First-principles data

1. alpha-gallium mononitride, Cd–Mn defect pair (Cd(Ga)–Mn(Ga)), charge +1, spin 1, about Cs symmetry, nucleus: Ga with 4 N at 1.92 to 2.03 Å, 3.2 Å from the atom with the most spin, mean of 2 alike: r²SCAN on HSE06 geometries (remark: the isotropic part lacks core polarization; in a test radical the isotropic part was over 25% off the all-electron value) isotropic hyperfine parameter a(⁶⁹Ga) 28.8 MHz, b(⁶⁹Ga) (axial hf term, A∥ = a + 2b) 2.24 MHz